[RPBE] Si dangling bond back-bonded to three Si atoms near the HfO2/Si(001) interface, 0.7 Å into the Si from interface 2, the lower (001) face of Si against HfO2, total charge 0, reaction: Si-H + H2O → Si-OH + H2 (remark: one path at one site in one model; an end point may not be fully relaxed; not checked against measurements): energy of the initial state relative to the neutral passivated site alone and H2O in the gas = 0.08 eV